Computed values

tetragonal GaZn₂Nb [P4₂/mmc]; r²SCAN; line resistivity at 8 nm linewidth and 300 K (square cross-section, r2SCAN with any spin-orbit coupling correction): 28.0 μΩ cm; electron transport relaxation time τtr at room temperature (Drude model, r2SCAN, incl. any SOC correction): 27.3 fs; Ziman resistivity ρe-ph at T = 77 K (r²SCAN plus SOC correction, if any): 0.88 μΩ cm; unscreened plasma frequency (r2SCAN, spin-orbit corrected where applicable): 5.01 eV; d ln ρe-ph/dT at room temperature (r2SCAN, SOC-corrected where applicable): 0.374 % per K; ρ_max/ρ_min over directions (r2SCAN, SOC-corrected where applicable): 1.03